V₂NAs [P6₃/mmc, no. 194] was studied in PET-OMat-S (machine-learned potential), where its polycrystalline shear modulus in the Voigt-Reuss-Hill approximation equals 77.59 GPa, its Hill Young's modulus E_H equals 206.5 GPa, its second-order elastic constant C11 equals 267.2 GPa, its second-order elastic constant C12 equals 153.5 GPa, its second-order elastic constant C13 equals 174.3 GPa and its second-order elastic constant C33 equals 301.5 GPa.

A neutral Sn vacancy defect in TiMnRhSn [F-43m, no. 216] (calculated in a cell of 32 atoms) was studied in PBEsol (remark: doubtful: the moment doesn't fit the electron count, so bands are partly filled on this k-mesh), where its net spin magnetization integrated over the cell equals 3.778 Bohr magnetons and its largest local spin magnetic moment μ_spin equals 1.285 Bohr magnetons.

Within LDA, TaIrSi [Pnma, no. 62] is found to have a density of electronic states g(E) within roughly 0.4 eV on either side of the Fermi level of 0.327 states/eV per atom.

Within MACE-MPA-0 (machine-learned potential), a neutral Se-on-S antisite in Cd2Hg2SSe3 [R3m] (32-atom cell, from the pure elements) is found to have an energy of formation of -0.06 eV.

Yb₅Ag₃ [Fmmm, no. 69] was studied in r2SCAN, where its density of electronic states g(E) within roughly 0.4 eV on either side of the Fermi level equals 0.558 states/eV per atom.

The (100) surface of V₃Mo₈ [C2/m, no. 12] (9.4 Å thin film) was studied in HSE06, where its density of electronic states g(E) within roughly 0.2 eV on either side of the Fermi level equals 0.580 states/eV per atom.

Within HSE06, a neutral N vacancy defect (site 1 of 4) in Sc₃InN₄ [Cmmm, no. 65] (relative to the pure elements, supercell of 32 atoms) (remark: doubtful: it includes the strain energy of another functional's geometry) is found to have an energy of formation of 2.82 eV.

Within r2SCAN-L, a sheet of ZrTeHI [R3m] (1 layer) (remark: doubtful) is found to have an E_vac − E_VBM of 4.48 eV.

The (110) surface of V₈Mo₃ [C2/m, no. 12] (7.9 Å thin film) was studied in HSE06 (remark: doubtful: it includes the strain energy of another functional's geometry), where its specific surface energy equals 2.98 J m⁻².

Within AM05, W incorporated on the Ti sublattice in Ti₃Cu [Pm-3m, no. 221] (sublattice concentration 1/24) is found to have a density of electronic states g(E) within roughly 0.4 eV on either side of the Fermi level of 1.423 states/eV per atom.

The (001) surface of KNO₂ [P2₁/c, no. 14] (6.7 Å thin film) was studied in HSE06, where its calculated smallest valence-to-conduction band gap at the same k-point equals 4.798 eV.

Within vdW-DF-C09, Sn₅BiSe₆ [C2/m, no. 12] is found to have a density of electronic states g(E) within roughly 0.4 eV on either side of the Fermi level of 0.293 states/eV per atom.

Zn incorporated on the Ag sublattice in Ba₃Pd₇Ag₂ [C2/m, no. 12] (sublattice concentration 1/6) was studied in r2SCAN, where its density of electronic states g(E) within roughly 0.4 eV on either side of the Fermi level equals 0.263 states/eV per atom.

Within r2SCAN, a (100) film of Y₂GaSi₂ (roughly 8 angstroms thick, using the ordered phase's crystallographic axes) is found to have a density of electronic states g(E) within roughly 0.2 eV on either side of the Fermi level of 0.480 states/eV per atom.

The (010) surface of Sr₃Pd₂Sn₃ [C2/m, no. 12] (4.7 Å thin film) was studied in HSE06 (remark: doubtful), where its density of electronic states g(E) within roughly 0.2 eV on either side of the Fermi level equals 0.329 states/eV per atom.

Within SOGGA, Bi incorporated on the Si sublattice (site 4 of 4) in Ti₄RuNi₃Si₄ [Pm, no. 6] (sublattice concentration 1/8) (remark: doubtful: it includes the strain energy of another functional's geometry) is found to have a substitutional energy of 2.59 eV.